First-principles data

With BEEF-vdW on rev-vdW-DF2 geometries, we obtain for an ordered monolayer of the alkyne C10H18 (R-C≡CH → RCC* + ½ H2, R = octyl) on clean Co(0001) single-crystal surface (coverage 3.81 molecules nm⁻², 1 per surface cell) (remark: not checked against measurements; uncertain by about 0.2 μB) a FM slab spin moment difference, coated minus uncoated of -1.2 μB per molecule.